Computed values

| Compound | Case | Method | Remark | DOS at the Fermi level in cation layer 7 [per eV per cation] | DOS at the Fermi level in cation layer 8 [per eV per cation] |
|---|---|---|---|---|---|
| short-circuited metal-insulator-metal stack (metal: Pd(111), insulator: wurtzite Zn0.67Mg0.33O(0001)) | fcc palladium constrained to the film's in-plane cell, ordered alloy 8 cationic layers thick with minority cations along zigzag chains, one domain, sharp interfaces, polarization directed away from the electrode next to the first layer | r2SCAN+rVV10 | not checked against measurements | 0.0082 | 0.033 |